First-principles data

| Compound | Space group | Case | Theory | Remark | Result |
|---|---|---|---|---|---|
| an adlayer of Me-amd on Ru(10-11) | - | 1.59 nm² cell, Me-amd: N,N'-dimethylacetamidinate | rev-vdW-DF2 | - | Φ at 0.6 adsorbates per nm² 4.37 eV; layer-averaged Bader charge of the adsorbates at a surface density of 0.6 nm⁻² -0.57 e; Φ at 1.3 adsorbates per nm² 3.80 eV; layer-averaged Bader charge of the adsorbates at a surface density of 1.3 nm⁻² -0.64 e; Φ at 1.9 adsorbates per nm² 3.38 eV; layer-averaged Bader charge of the adsorbates at a surface density of 1.9 nm⁻² -0.68 e |
| an adlayer of Al(CH3) on Mo(321) | - | 1.11 nm² cell | rev-vdW-DF2 | - | Φ at 10.8 adsorbates per nm² 4.32 eV; layer-averaged Bader charge of the adsorbates at a surface density of 10.8 nm⁻² 0.37 e; Φ at 11.7 adsorbates per nm² 4.33 eV; layer-averaged Bader charge of the adsorbates at a surface density of 11.7 nm⁻² 0.35 e; Φ at 12.6 adsorbates per nm² 4.34 eV; layer-averaged Bader charge of the adsorbates at a surface density of 12.6 nm⁻² 0.36 e |
| SiH3 adsorbate layer on the Si termination of ZrSi2(021) (axis convention c < a < b) | - | slab area 0.92 × 10⁻¹⁴ cm² per cell | rev-vdW-DF2 | at best metastable in rev-vdW-DF2 | Φ at 8.7 adsorbates per nm² 4.23 eV; layer-averaged Bader charge of the adsorbates at a surface density of 8.7 nm⁻² -0.21 e; Φ at 9.8 adsorbates per nm² 4.24 eV; layer-averaged Bader charge of the adsorbates at a surface density of 9.8 nm⁻² -0.19 e |
| iridium (111) surface with adsorbed AlF | - | slab area 1.03 × 10⁻¹⁴ cm² per cell | rev-vdW-DF2 | - | Φ at 15.5 adsorbates per nm² 3.64 eV; layer-averaged Bader charge of the adsorbates at a surface density of 15.5 nm⁻² 1.35 e |
| H adsorbed on clean Ni(100), coverage 16.7 nm⁻² | - | periodic surface cell, 0.96 nm² in area | r2SCAN+rVV10 | this method missed its lab check on level shifts | work function Φ 5.04 eV; modification-induced work function change, ΔΦ -0.01 eV |
| Ag | Fm-3m | self-supporting film (orientation (111), thickness 0.95 nm), thickness of 4 atomic planes | PBEsol on rescaled r2SCAN geometries | this method missed its lab check on elements' work functions; may not be converged in k-points | work function 4.64 eV |
| copper (111) surface with adsorbed OH | - | slab area 0.9 × 10⁻¹⁴ cm² per cell | rev-vdW-DF2 | - | Φ at 8.9 adsorbates per nm² 5.32 eV; layer-averaged Bader charge of the adsorbates at a surface density of 8.9 nm⁻² -0.52 e; Φ at 13.3 adsorbates per nm² 5.64 eV; layer-averaged Bader charge of the adsorbates at a surface density of 13.3 nm⁻² -0.51 e; Φ at 14.4 adsorbates per nm² 5.92 eV; layer-averaged Bader charge of the adsorbates at a surface density of 14.4 nm⁻² -0.50 e |
| rhodium (111) surface with adsorbed SiH | - | slab area 1.01 × 10⁻¹⁴ cm² per cell | rev-vdW-DF2 | the surface itself rearranges | Φ at 11.9 adsorbates per nm² 4.22 eV; layer-averaged Bader charge of the adsorbates at a surface density of 11.9 nm⁻² 0.71 e |
| NbAs | I41md | free-standing 0.69 nm thick (100) film, 4 atomic layers | RPBE on rescaled r2SCAN geometries | this method missed its lab check on elements' work functions | work function 4.41 eV |
| N(CH3)2 on TiN(100) with mixed N/Ti termination | - | slab area 1.07 × 10⁻¹⁴ cm² per cell | rev-vdW-DF2 | - | Φ at 0.9 adsorbates per nm² 3.22 eV; layer-averaged Bader charge of the adsorbates at a surface density of 0.9 nm⁻² -0.51 e; Φ at 1.9 adsorbates per nm² 3.26 eV; layer-averaged Bader charge of the adsorbates at a surface density of 1.9 nm⁻² -0.50 e; Φ at 2.8 adsorbates per nm² 3.29 eV; layer-averaged Bader charge of the adsorbates at a surface density of 2.8 nm⁻² -0.49 e |
| adlayer of NiCp on Si-terminated NiSi2(111) | - | slab area 1.54 × 10⁻¹⁴ cm² per cell | rev-vdW-DF2 | - | Φ at 0.7 adsorbates per nm² 4.41 eV; layer-averaged Bader charge of the adsorbates at a surface density of 0.7 nm⁻² -0.64 e; Φ at 1.3 adsorbates per nm² 4.22 eV; layer-averaged Bader charge of the adsorbates at a surface density of 1.3 nm⁻² -0.67 e; Φ at 2.0 adsorbates per nm² 4.05 eV; layer-averaged Bader charge of the adsorbates at a surface density of 2.0 nm⁻² -0.68 e |
| CH3C adlayer on Si-terminated TiSi2 (C54) (111) | - | slab area 1.36 × 10⁻¹⁴ cm² per cell | rev-vdW-DF2 | the surface itself rearranges; lies above a mixture of thinner and denser layers in rev-vdW-DF2 | Φ at 5.9 adsorbates per nm² 3.95 eV; layer-averaged Bader charge of the adsorbates at a surface density of 5.9 nm⁻² -1.70 e |
| an adlayer of CH3C on Ru/Si-terminated CsCl-type RuSi(110) | - | 0.97 nm² cell | rev-vdW-DF2 | a forced packing, past saturation | Φ at 11.3 adsorbates per nm² 3.28 eV; layer-averaged Bader charge of the adsorbates at a surface density of 11.3 nm⁻² -1.12 e; Φ at 12.3 adsorbates per nm² 3.14 eV; layer-averaged Bader charge of the adsorbates at a surface density of 12.3 nm⁻² -1.11 e |
| O adatom layer on CoAl(110) terminated by both Al and Co atoms | - | slab area 0.91 × 10⁻¹⁴ cm² per cell | rev-vdW-DF2 | - | Φ at 8.8 adsorbates per nm² 6.02 eV; layer-averaged Bader charge of the adsorbates at a surface density of 8.8 nm⁻² -1.46 e; Φ at 11.0 adsorbates per nm² 6.22 eV; layer-averaged Bader charge of the adsorbates at a surface density of 11.0 nm⁻² -1.48 e |
| atomic Si adsorbed on Si-terminated CoSi2(111) | - | slab area 1.12 × 10⁻¹⁴ cm² per cell | rev-vdW-DF2 | lies above a mixture of thinner and denser layers in rev-vdW-DF2 | Φ at 2.7 adsorbates per nm² 4.78 eV; layer-averaged Bader charge of the adsorbates at a surface density of 2.7 nm⁻² 0.22 e; Φ at 5.4 adsorbates per nm² 4.83 eV; layer-averaged Bader charge of the adsorbates at a surface density of 5.4 nm⁻² 0.08 e; Φ at 8.1 adsorbates per nm² 4.79 eV; layer-averaged Bader charge of the adsorbates at a surface density of 8.1 nm⁻² 0.06 e |
| an adlayer of atomic Al on Al/Ru-terminated RuAl(110) | - | 1.01 nm² cell | rev-vdW-DF2 | - | Φ at 7.9 adsorbates per nm² 4.12 eV; layer-averaged Bader charge of the adsorbates at a surface density of 7.9 nm⁻² 0.88 e; Φ at 8.9 adsorbates per nm² 4.28 eV; layer-averaged Bader charge of the adsorbates at a surface density of 8.9 nm⁻² 0.81 e; Φ at 9.9 adsorbates per nm² 4.38 eV; layer-averaged Bader charge of the adsorbates at a surface density of 9.9 nm⁻² 0.73 e |
| adlayer of iPr-amd on Co(0001) | - | 1.33 nm² cell, iPr-amd: N,N'-diisopropylacetamidinate | rev-vdW-DF2 | at best metastable in rev-vdW-DF2; a forced packing, past saturation; the program warned about an electronic state | Φ at 3.0 adsorbates per nm² 3.31 eV; layer-averaged Bader charge of the adsorbates at a surface density of 3.0 nm⁻² -0.55 e |
| Al-terminated Al3Ta(110) with an adlayer of CHC | - | slab area 1.4 × 10⁻¹⁴ cm² per cell | rev-vdW-DF2 | the surface itself rearranges; at best metastable in rev-vdW-DF2 | Φ at 11.5 adsorbates per nm² 2.92 eV |
| one Ti atom on free-standing graphene with a single C vacancy whose 3 rim atoms are replaced by N | - | where it lands, in a periodic sheet of 71 atoms | r2SCAN+rVV10 | - | work function of the atom-bearing side 2.90 eV |
| Pt | Fm-3m | suspended 1.26 nm diameter [110]-oriented nanowire, 23 atoms per period | RPBE on rescaled PBEsol geometries | this method missed its lab check on elements' work functions | work function 5.34 eV |
| F adatom layer on IrAl(110) terminated by both Al and Ir atoms | - | slab area 1.02 × 10⁻¹⁴ cm² per cell | rev-vdW-DF2 | the surface itself rearranges | Φ at 3.9 adsorbates per nm² 5.87 eV; layer-averaged Bader charge of the adsorbates at a surface density of 3.9 nm⁻² -0.88 e; Φ at 5.9 adsorbates per nm² 6.00 eV; layer-averaged Bader charge of the adsorbates at a surface density of 5.9 nm⁻² -0.86 e; Φ at 7.8 adsorbates per nm² 6.17 eV; layer-averaged Bader charge of the adsorbates at a surface density of 7.8 nm⁻² -0.85 e |
| layer of adsorbed SiCl on Si-terminated hexagonal MoSi2(10-11) | - | slab area 1.07 × 10⁻¹⁴ cm² per cell | rev-vdW-DF2 | at best metastable in rev-vdW-DF2 | Φ at 11.2 adsorbates per nm² 5.66 eV; layer-averaged Bader charge of the adsorbates at a surface density of 11.2 nm⁻² -0.01 e |
| Ni/Si-terminated NiSi(010) surface with an adsorbed CH layer (lattice constants b < a < c) | - | slab area 1.16 × 10⁻¹⁴ cm² per cell | rev-vdW-DF2 | - | Φ at 0.9 adsorbates per nm² 4.89 eV; layer-averaged Bader charge of the adsorbates at a surface density of 0.9 nm⁻² -1.55 e; Φ at 3.5 adsorbates per nm² 4.52 eV; layer-averaged Bader charge of the adsorbates at a surface density of 3.5 nm⁻² -1.59 e; Φ at 5.2 adsorbates per nm² 4.46 eV; layer-averaged Bader charge of the adsorbates at a surface density of 5.2 nm⁻² -1.66 e |
| bare W(110) slab | - | full inhibitor layer of tris(dimethylamino)(methyl)silane (bound by SiMe(NMe2)3 → SiC5H15N2* + C2H6N*), surface cell area 1.48 nm², 1.3 molecules nm⁻² | r2SCAN+rVV10 | - | work function Φ 2.82 eV |